{"compound": "hydroxylated (001) face of monoclinic-phase HfO2 bearing 7.6 bridging OH groups per square nanometer", "system": "surface Hf atom (bonded to 6 O, and to N of the adsorbate; 1.1 Å below the adsorbate-free surface's top heavy atom) beside reacted Sn(NMe2)4 (turned into C8H25N4Sn (with H from the slab, on Hf and O)), surface coverage 0.95 nm⁻²", "method": "HSE06 ΔSCF on r²SCAN+rVV10 geometries", "remark": "its lab check passed, but had no case like this; its calibration, in a metal, may not carry over; other products may be lower; less sure for a transition metal in a compound", "Hf 4f7/2 BE (vs. E_vac of the adsorbate-free surface, one-point calibration to experiment) [eV]": 21.48}